First-principles data

[PBEsol] Cu (Fm-3m), randomly distributed Co_Cu substitutional defects, 2.9 per 100 lattice sites, begun with parallel moments (remark: a cell was relaxed with other moments than it ended with): shortest distance from Co to the nearest Co = 2.38 Å, shortest distance from Co to the nearest Cu = 2.45 Å, shortest distance from Cu to the nearest Cu = 2.46 Å